Calculated properties

crystal  symmetry  system  functional  remark  result
trigonal GeHfRh  P31m  -  HSE06 hybrid DFT  -  average DOS within approximately ±0.4 eV of the Fermi level 0.387 states/eV per atom
tetragonal Ir₄MnSi₃Y₂  P-4m2  neutral vacancy on the Y sublattice, supercell size: 30 atoms  HSE06 hybrid DFT  not the ground state  average DOS within approximately ±0.4 eV of the Fermi level 0.333 states/eV per atom; electron spin polarization in an energy window around EF 1.54 %; total magnetic moment per cell 12.56 μ_B; max. atomic spin moment ms 4.065 μ_B
monoclinic Ag₂La₃Pt₇  C2/m  neutral vacancy on the La sublattice (20-fold site), supercell size: 36 atoms  optPBE-vdW  -  average DOS within approximately ±0.4 eV of the Fermi level 0.554 states/eV per atom
pyrite-type ruthenium dioxide  -  Si incorporated on the O sublattice, with 3.12% silicon  HSE06 hybrid DFT  -  average DOS within approximately ±0.4 eV of the Fermi level 0.235 states/eV per atom
rhombohedral C₇Hf₂Nb₂Ti₃  R-3m  B incorporated on the C sublattice (next to 3 Hf and 3 Nb), with 4.76% boron  r2SCAN+SOC  -  average DOS within approximately ±0.4 eV of the Fermi level 0.206 states/eV per atom
orthorhombic C₇GeSi₈  Pmm2  N incorporated on the C sublattice (site 2 of 5), 1 in every 14 substituted  HSE06 hybrid DFT  -  average DOS within approximately ±0.4 eV of the Fermi level 0.088 states/eV per atom
Mo4Fe3  Cmmm  neutral Mo vacancy (15-fold site), 42-atom cell  HSE06 hybrid DFT  -  average DOS within approximately ±0.4 eV of the Fermi level 0.596 states/eV per atom; total magnetic moment per cell 0.001 μ_B; max. atomic spin moment ms 2.932 μ_B
cubic BInZr₃  Pm-3m  neutral vacancy on the Zr sublattice, supercell size: 35 atoms  r2SCAN+SOC  -  average DOS within approximately ±0.4 eV of the Fermi level 0.538 states/eV per atom
trigonal Ca₃Ga₃PtSn₂  P31m  -  MS0  -  average DOS within approximately ±0.4 eV of the Fermi level 0.371 states/eV per atom
tetragonal Ni₇Pd  P4/mmm  Cu incorporated on the Ni sublattice (site 2 of 4), with 14.3% copper  WC  -  average DOS within approximately ±0.4 eV of the Fermi level 1.454 states/eV per atom; electron spin polarization in an energy window around EF -54.10 %; total magnetic moment per cell 3.636 μ_B; max. atomic spin moment ms 0.684 μ_B
Y5Ir3  Cc  neutral Ir-on-Y antisite (5-fold site), 32-atom cell  r2SCAN meta-GGA  -  average DOS within approximately ±0.4 eV of the Fermi level 0.571 states/eV per atom
orthorhombic Ag₂MgSe₄Te  Imma  -  DFT-LDA  -  average DOS within approximately ±0.4 eV of the Fermi level 0.358 states/eV per atom
tetragonal Cu₈Pd  I4/mmm  -  r2SCAN+rVV10  -  average DOS within approximately ±0.4 eV of the Fermi level 0.282 states/eV per atom
V3RuRh4  Amm2  -  HISS  doubtful: the cells may be in different spin or electronic states, so their differences needn't come from the stated change  average DOS within approximately ±0.4 eV of the Fermi level 0.522 states/eV per atom
hexagonal Hf₄InN₂Zn  P-6m2  neutral Hf on the Zn site, supercell size: 32 atoms  HSE06 hybrid DFT  -  average DOS within approximately ±0.4 eV of the Fermi level 0.348 states/eV per atom
orthorhombic Fe₄PtRe₃  Fmm2  -  HISS  -  average DOS within approximately ±0.4 eV of the Fermi level 0.589 states/eV per atom
ScFe6Ga6  C2/m  -  HSE06 hybrid DFT  -  average DOS within approximately ±0.4 eV of the Fermi level 0.353 states/eV per atom; electron spin polarization in an energy window around EF -16.66 %; max. atomic spin moment ms 2.889 μ_B
monoclinic AlCo₄Mn₂Si  C2/m  -  DFT (PBEsol)  -  average DOS within approximately ±0.4 eV of the Fermi level 0.444 states/eV per atom; electron spin polarization in an energy window around EF 78.95 %; max. atomic spin moment ms 2.737 μ_B
orthorhombic Al₈Cu₄La  Immm  neutral La on the Al site (site 2 of 4), supercell size: 26 atoms  HSE06 hybrid DFT  -  average DOS within approximately ±0.4 eV of the Fermi level 0.286 states/eV per atom
Ni2In3  P-3m1  Cr substituting for In (11-fold site), 1 in 18  r2SCAN+rVV10  -  average DOS within approximately ±0.4 eV of the Fermi level 0.381 states/eV per atom; electron spin polarization in an energy window around EF 8.57 %; total magnetic moment per cell 4.062 μ_B; max. atomic spin moment ms 3.625 μ_B
rhombohedral BaP₂Zr  R-3m  neutral vacancy on the Ba sublattice, supercell size: 28 atoms  rev-vdW-DF2  -  average DOS within approximately ±0.4 eV of the Fermi level 0.368 states/eV per atom
cubic AuInMg  F-43m  Cd incorporated on the In sublattice, 1 in every 16 substituted  OFR2  doubtful  average DOS within approximately ±0.4 eV of the Fermi level 0.433 states/eV per atom
CsCl-type InPd  -  Y incorporated on the In sublattice, 1 in every 16 substituted  DFT (PBEsol)  -  average DOS within approximately ±0.4 eV of the Fermi level 0.352 states/eV per atom
tetragonal B₂VW₂  P4/mbm  Sn incorporated on the vanadium sublattice, 1 in every 6 substituted  r2SCAN+SOC  -  average DOS within approximately ±0.4 eV of the Fermi level 0.405 states/eV per atom